Calculated properties

CaMg5AlIn (C2/c) by HSE06 → average volume per atom 24 Å³ per atom